Calculations on atomic H coadsorbed with 3.9 preadsorbed CO per nm² on Ru(0001) (surface cell area 1.02 nm²) with optB88-vdW//rev-vdW-DF2 (remark: the same calculation in rev-vdW-DF2 missed its lab check on clean surfaces) yield a formation energy w.r.t. H<sub>2</sub> gas of -0.51 eV and an E<sub>ads</sub> − E<sub>ads</sub>(clean surface), positive if weaker of 0.05 eV.